Simulation summary

At the DFT (r2SCAN) level, Ruddlesden-Popper Ba2ZrO4 [I4/mmm] shows a crystallographic density D<sub>x</sub> of 6.02 g/cm^3, an E<sub>hull</sub> (compound itself excluded from the hull) of -9 meV per atom and an E<sub>coh</sub> of 6.40 eV per atom.